Computed values

crystal, system, method, remark, O 1s XPS binding energy shift (initial-state approximation) referenced to the mean of all O sites in the defect-free film [eV], "O 1s binding energy shift in the initial-state approximation, relative to the same atom without the defect [eV]"
amorphous InGaZnO4 (cooled at 270 K/ps), "O atom (bonded to 1 In, 2 Ga and 1 Zn; to 2 Ga and 1 Zn without the defect; 3.36 Å from the defect) at an O vacancy holding two H (charge 0; as two H on metals; the missing O was bonded to 2 In and 2 Zn; nearest metals Zn at 1.8 Å, Zn at 2.0 Å, In at 2.2 Å, Ga at 3.4 Å and Ga at 3.5 Å)", r2SCAN meta-GGA, not checked against measurements; a learned potential made the glass; includes a lasting rearrangement of the glass; with the core hole its sign may differ, 0.58, 0.50